the gas-phase reaction WF6 + CH3SH → W(CH3S)F5 + HF was studied in PBE0-D3(BJ)//ωB97X-D3(BJ) (remark: the same calculation in ωB97M-V missed its lab check on activation energies), where its activation enthalpy ΔH‡ at 298 K for the singlet pathway from isolated reactants equals 81.9 kJ/mol.
Within r2SCAN+rVV10, the reaction SiHCl3(g) → SiHCl2* + Cl* (dissociative adsorption; SiHCl2 goes to the Ge atom and Cl to the B atom) at the two atoms of one dimer (bare Ge and bare B) on otherwise hydrogen-terminated Ge(001) 2x1 surface (2.56 nm² slab cell) (remark: its electronic state is in doubt) is found to have a ZPE(product) − ZPE(separated reactants) of 0.00 eV.